Calculated properties

| Compound | Symmetry | System | Functional | Remark | Result |
|---|---|---|---|---|---|
| hexagonal V3Te4 | P6_3/m, no. 176 | - | r2SCAN | - | ρ_calc 6.699 g/cc; mean nearest-neighbour distance 2.661 Å; a 10.33 Å; unit cell dimension c 3.560 Å; ⟨d_NN⟩ (V site, 8-fold coordination) 2.771 Å |
| Ba4Se3Te | I4/mmm | +1% uniaxial strain along [110] | WC | - | E_strain 0.439 meV/atom; uniaxial stress (tension positive) 0.435 GPa |
| monoclinic Ca3MgPBiI2 | Pm, no. 6 | - | DSH | - | calculated energy band gap 1.37 eV |
| tetragonal ZrIr2Zn | P4/mmm, no. 123 | -1.5% biaxial strain in the (110) plane | PBEsol | without LO-TO splitting | top zone-centre optical mode 239 1/cm |
| TaFeRh2 | P4/mmm | - | LDA | - | magnetic moment 0.33 μ_B/atom |
| orthorhombic HgCd2Te3 | Pmn2_1, no. 31 | - | r2SCAN | - | min. optical phonon freq. at Γ (imag. as negative) 18.57 1/cm; mean κ_lat (T = 300 K) 1.269 W/mK; κ_l,avg (300 K, no isotope scattering) 1.274 W/mK |
| CaMg2CdO4 | Cmmm | - | SG4 | - | static relative permittivity 35.7 |
| orthorhombic WCuAl | Imma, no. 74 | - | HISS | - | calculated energy band gap 0.00 eV |
| full-Heusler Ba2AuSb | - | - | HISS+SOC | - | volume per atom 35.3 Å3/atom |
| tetragonal Cs2SeCl4Br2 | I4/mmm, no. 139 | +3% biaxial strain in the (001) plane, other dimensions held | r2SCAN | - | mean nearest-neighbour distance 2.769 Å; shortest Cl nearest-neighbour distance 2.433 Å; longest center-to-vertex distance in the Cl coordination polyhedron 2.433 Å |
| Ag6CuNiIn4 | Cm | - | PBEsol | - | ρ_calc 9.889 g/cc; mean nearest-neighbour distance 2.771 Å; a 6.277 Å; unit cell dimension b 9.186 Å; unit cell dimension c 7.327 Å; conventional unit cell angle β 102.4 ° |
| trigonal RbGeSbBr6 | P312, no. 149 | +2% uniaxial strain along [0001] | r²SCAN+D3(BJ)-ATM | - | calculated E_g (direct) 3.016 eV |
| rhombohedral Sc2ZrN2 | R-3m, no. 166 | - | r2SCAN | - | volume per atom 14.5 Å3/atom |
| Hf3Ti3In2 | C222 | - | PBEsol | - | speed of sound (shear waves, polycrystal) 2.515 km/s; elastic Debye temperature θ_D 310.5 K |
| Ba2Rh2Zn | R-3m | - | PBEsol | doubtful: the cell's symmetry or starting geometry may have kept it from a lower structure | volume per atom 32.2 Å3/atom |
| orthorhombic gallium niobate | P2_12_12, no. 18 | - | revTPSS | - | calculated energy band gap 2.28 eV |